DFT results

We ran RPBE//r2SCAN+rVV10 on a neutral Bi atom on Si's site in H-covered Si(001)-2×1 (2.36 nm² cell) (remark: r2SCAN+rVV10 missed its lab check; the dopant has lost some of that site's bonds) and found that its segregation energy from the ninth atomic layer to the top atomic layer (negative if favourable) is -0.27 eV.
When a neutral C atom on Si's site in clean Si(001)-2×1, strained by −3.0% in its plane (periodic cell with a 2.22 nm² cross section) is calculated with RPBE//r2SCAN+rVV10 (remark: r2SCAN+rVV10 missed its lab check), the segregation energy from the ninth atomic layer to the top atomic layer (negative if favourable) is -0.40 eV, the segregation energy from the ninth atomic layer to the second atomic layer (negative if favourable) is -0.18 eV, the segregation energy from the ninth atomic layer to the third atomic layer (between the dimer rows) (negative if favourable) is 0.26 eV, the segregation energy from the ninth atomic layer to the fourth atomic layer (between the dimer rows) (negative if favourable) is 0.22 eV, the segregation energy from the ninth atomic layer to the fourth atomic layer (under a dimer row) (negative if favourable) is -0.58 eV and the segregation energy from the ninth atomic layer to the sixth atomic layer (negative if favourable) is -0.07 eV.
When a neutral Ge atom on Si's site in biaxially strained H-covered Si(001)-(2×1), ε = −3.0% (2.22 nm² slab cell) is calculated with r2SCAN+rVV10 (remark: this method missed its lab check), the ΔE(9→top), negative when favorable is 0.08 eV, the second-layer (first subsurface layer) segregation energy, referenced to the ninth layer, negative if favourable is -0.01 eV, the segregation energy from layer 9 to layer 3 (between dimer rows), negative if favorable is -0.02 eV, the ΔE_seg (L9 → L3, sub-dimer-row site), <0 favourable is 0.01 eV, the segregation energy from the ninth to the fourth atomic layer (between the dimer rows), negative if favourable is -0.03 eV and the segregation energy to the 4th atomic layer from the 9th, under a dimer row (negative = energetically favored) is 0.03 eV.
When a neutral Ga atom on Si's site in biaxially strained H-covered Si(001)-(2×1), ε = +3.0% (2.51 nm² slab cell) is calculated with r2SCAN+rVV10 (remark: this method missed its lab check), the ΔE(9→top), negative when favorable is 0.35 eV, the second-layer (first subsurface layer) segregation energy, referenced to the ninth layer, negative if favourable is 0.11 eV, the segregation energy from layer 9 to layer 3 (between dimer rows), negative if favorable is -0.13 eV, the ΔE_seg (L9 → L3, sub-dimer-row site), <0 favourable is 0.23 eV, the segregation energy from the ninth to the fourth atomic layer (between the dimer rows), negative if favourable is -0.07 eV and the segregation energy to the 4th atomic layer from the 9th, under a dimer row (negative = energetically favored) is 0.14 eV.
When a neutral As atom on Si's site in H-covered Si(001)-2×1 (2.36 nm² cell) is calculated with RPBE//r2SCAN+rVV10 (remark: r2SCAN+rVV10 missed its lab check), the ΔE(9→top), negative when favorable is 0.41 eV, the second-layer (first subsurface layer) segregation energy, referenced to the ninth layer, negative if favourable is 0.01 eV, the segregation energy from layer 9 to layer 3 (between dimer rows), negative if favorable is 0.10 eV, the ΔE_seg (L9 → L3, sub-dimer-row site), <0 favourable is 0.02 eV, the segregation energy from the ninth to the fourth atomic layer (between the dimer rows), negative if favourable is 0.07 eV and the segregation energy to the 4th atomic layer from the 9th, under a dimer row (negative = energetically favored) is 0.01 eV.
We ran RPBE//r2SCAN+rVV10 on a neutral B atom on Ge's site in Cl-passivated Ge(001)-(2×1) (1.28 nm² slab cell) (remark: r2SCAN+rVV10 missed its lab check) and found that its ΔE(9→top), negative when favorable is -0.08 eV, its second-layer (first subsurface layer) segregation energy, referenced to the ninth layer, negative if favourable is -0.06 eV, its segregation energy from layer 9 to layer 3 (between dimer rows), negative if favorable is 0.19 eV, its ΔE_seg (L9 → L3, sub-dimer-row site), <0 favourable is -0.02 eV, its segregation energy from the ninth to the fourth atomic layer (between the dimer rows), negative if favourable is 0.15 eV and its segregation energy to the 4th atomic layer from the 9th, under a dimer row (negative = energetically favored) is -0.11 eV.
We ran HSE06-D3(BJ)//r2SCAN+rVV10 on a neutral Sn atom on Si's site in clean Si(001)-2×1, strained by −1.5% in its plane (2.29 nm² cell) (remark: r2SCAN+rVV10 missed its lab check) and found that its ΔE(9→top), negative when favorable is -1.00 eV, its second-layer (first subsurface layer) segregation energy, referenced to the ninth layer, negative if favourable is -0.26 eV, its segregation energy from layer 9 to layer 3 (between dimer rows), negative if favorable is -0.30 eV, its ΔE_seg (L9 → L3, sub-dimer-row site), <0 favourable is -0.02 eV, its segregation energy from the ninth to the fourth atomic layer (between the dimer rows), negative if favourable is -0.25 eV and its segregation energy to the 4th atomic layer from the 9th, under a dimer row (negative = energetically favored) is 0.15 eV.
We ran rev-vdW-DF2//r2SCAN+rVV10 on a neutral P atom on Si's site in biaxially strained H-covered Si(001)-(2×1), ε = +1.5% (2.44 nm² slab cell) (remark: r2SCAN+rVV10 missed its lab check) and found that its ΔE(9→top), negative when favorable is 0.06 eV, its second-layer (first subsurface layer) segregation energy, referenced to the ninth layer, negative if favourable is -0.09 eV, its segregation energy from layer 9 to layer 3 (between dimer rows), negative if favorable is 0.21 eV, its ΔE_seg (L9 → L3, sub-dimer-row site), <0 favourable is -0.23 eV, its segregation energy from the ninth to the fourth atomic layer (between the dimer rows), negative if favourable is 0.13 eV and its segregation energy to the 4th atomic layer from the 9th, under a dimer row (negative = energetically favored) is -0.14 eV.
When a neutral In atom on Ge's site in clean Ge(001)-2x1 (1.28 nm² slab cell) is calculated with r2SCAN+rVV10 (remark: this method missed its lab check), the ΔE(9→top), negative when favorable is -0.95 eV, the second-layer (first subsurface layer) segregation energy, referenced to the ninth layer, negative if favourable is -0.33 eV, the segregation energy from layer 9 to layer 3 (between dimer rows), negative if favorable is -0.38 eV, the segregation energy from the ninth to the fourth atomic layer (between the dimer rows), negative if favourable is -0.21 eV, the segregation energy to the 4th atomic layer from the 9th, under a dimer row (negative = energetically favored) is -0.02 eV and the segregation energy from layer 9 to layer 6, negative if favorable is -0.04 eV.
We ran RPBE//r2SCAN+rVV10 on a neutral P atom on Ge's site in Cl-covered Ge(001)-2×1 (1.28 nm² cell) (remark: r2SCAN+rVV10 missed its lab check) and found that its ΔE(9→top), negative when favorable is 0.18 eV, its second-layer (first subsurface layer) segregation energy, referenced to the ninth layer, negative if favourable is -0.31 eV, its segregation energy from layer 9 to layer 3 (between dimer rows), negative if favorable is 0.04 eV, its ΔE_seg (L9 → L3, sub-dimer-row site), <0 favourable is -0.23 eV, its segregation energy from the ninth to the fourth atomic layer (between the dimer rows), negative if favourable is -0.08 eV and its segregation energy to the 4th atomic layer from the 9th, under a dimer row (negative = energetically favored) is -0.19 eV.
We ran rev-vdW-DF2//r2SCAN+rVV10 on a neutral Sb atom on Si's site in clean dimer-reconstructed Si(001)-2×1, four dimers per supercell (1.18 nm² slab cell) (remark: r2SCAN+rVV10 missed its lab check) and found that its ΔE(9→top), negative when favorable is -1.58 eV, its second-layer (first subsurface layer) segregation energy, referenced to the ninth layer, negative if favourable is -0.61 eV, its segregation energy from layer 9 to layer 3 (between dimer rows), negative if favorable is -0.48 eV, its ΔE_seg (L9 → L3, sub-dimer-row site), <0 favourable is -0.30 eV, its segregation energy from the ninth to the fourth atomic layer (between the dimer rows), negative if favourable is -0.43 eV and its segregation energy to the 4th atomic layer from the 9th, under a dimer row (negative = energetically favored) is -0.36 eV.
We ran r2SCAN+rVV10 on a neutral N atom on Si's site in H/Si(001)-(2×1) surface (periodic cell with a 2.36 nm² cross section) (remark: this method missed its lab check; includes a rearrangement of the surface) and found that its segregation energy from the ninth atomic layer to the top atomic layer (negative if favourable) is -0.78 eV, its segregation energy from the ninth atomic layer to the third atomic layer (between the dimer rows) (negative if favourable) is 0.28 eV, its segregation energy from the ninth atomic layer to the third atomic layer (under a dimer row) (negative if favourable) is -0.60 eV, its segregation energy from the ninth atomic layer to the fourth atomic layer (between the dimer rows) (negative if favourable) is 0.19 eV, its segregation energy from the ninth atomic layer to the fourth atomic layer (under a dimer row) (negative if favourable) is -0.26 eV and its segregation energy from the ninth atomic layer to the sixth atomic layer (negative if favourable) is 0.02 eV.
We ran r2SCAN+rVV10 on a neutral Sn atom on Ge's site in clean Ge(001)-2×1 (1.28 nm² cell) (remark: this method missed its lab check) and found that its ΔE(9→top), negative when favorable is -0.49 eV, its second-layer (first subsurface layer) segregation energy, referenced to the ninth layer, negative if favourable is -0.22 eV, its segregation energy from layer 9 to layer 3 (between dimer rows), negative if favorable is -0.23 eV, its segregation energy from the ninth to the fourth atomic layer (between the dimer rows), negative if favourable is -0.14 eV, its segregation energy to the 4th atomic layer from the 9th, under a dimer row (negative = energetically favored) is 0.06 eV and its segregation energy from layer 9 to layer 6, negative if favorable is -0.02 eV.
When a neutral In atom on Si's site in H-covered Si(001)-2×1, strained by +3.0% in its plane (2.51 nm² cell) is calculated with r2SCAN+rVV10 (remark: this method missed its lab check), the ΔE(9→top), negative when favorable is 0.09 eV, the second-layer (first subsurface layer) segregation energy, referenced to the ninth layer, negative if favourable is -0.11 eV, the segregation energy from layer 9 to layer 3 (between dimer rows), negative if favorable is -0.33 eV, the ΔE_seg (L9 → L3, sub-dimer-row site), <0 favourable is 0.26 eV, the segregation energy from the ninth to the fourth atomic layer (between the dimer rows), negative if favourable is -0.19 eV and the segregation energy to the 4th atomic layer from the 9th, under a dimer row (negative = energetically favored) is 0.22 eV.
When a neutral Pb atom on Si's site in Cl-covered Si(001)-2×1 (2.36 nm² cell) is calculated with rev-vdW-DF2//r2SCAN+rVV10 (remark: r2SCAN+rVV10 missed its lab check), the ΔE(9→top), negative when favorable is -0.12 eV, the second-layer (first subsurface layer) segregation energy, referenced to the ninth layer, negative if favourable is -0.23 eV, the segregation energy from layer 9 to layer 3 (between dimer rows), negative if favorable is -0.25 eV, the ΔE_seg (L9 → L3, sub-dimer-row site), <0 favourable is -0.01 eV, the segregation energy from the ninth to the fourth atomic layer (between the dimer rows), negative if favourable is -0.23 eV and the segregation energy to the 4th atomic layer from the 9th, under a dimer row (negative = energetically favored) is 0.14 eV.